Simulation summary

Task: estimate the rev-vdW-DF2 result for the reaction Al(Me-amd)I2* → Al(Me-amd)I* + I* on Al/Cu-terminated θ-CuAl2(101) (Me-amd: N,N'-dimethylacetamidinate) (remark: the saddle has no imaginary mode on a rigid slab).
Answer: Al-I distance in the transition state (breaking bond) 3.70 Å, net Bader charge on the adsorbate in the transition state -0.34 e and zero-point correction to the forward barrier -0.02 eV